Simulation summary

GeH3Cl (Cmc21) was studied in HSE06+D3 (remark: doubtful), where its orientationally averaged effective hole mass (harmonic average) equals 1.561 m₀.
trigonal Fe₃Co₂ (P3̄m1) was studied in DFT (r2SCAN) (remark: doubtful: it includes the strain energy of another functional's geometry), where its enthalpy of formation equals 0.15 eV per atom.
A sheet of GeSeTe (biaxial strain ε∥ = +1%) was studied in MS2, where its density of states N(E) averaged over approximately EF ± 0.2 eV equals 0.456 states/eV per atom, its E(ε) − E(0) equals 1.467 meV/atom and its average in-plane stress σ2D (+ tensile, − compressive) equals 0.825 N/m.
Y5CSe4 (I4/m) was studied in hybrid DFT (HSE06), where its volume equals 22.4 Å^3/atom.
Within r2SCAN+SOC, tetragonal TaO (I4̄m2) is found to have a calculated band gap of 0.00 eV.
Within DFT (PBEsol), monoclinic Ta₂NbSbO₁₀ (Pm) (+4.5% (010) biaxial strain) (remark: doubtful) is found to have a CBM effective mass of 1.37 m₀.
Within MACE-MPA-0 (machine-learned potential), orthorhombic W₂Ru₅Ir (Amm2) is found to have a wavenumber of the lowest-lying optical phonon at the Brillouin zone centre (negative if imaginary) of 97.81 cm^-1.
Within PET-OMat-S (machine-learned potential), monoclinic Te₂SeSO₈ (Cm) is found to have a volume of 16.3 Å^3/atom.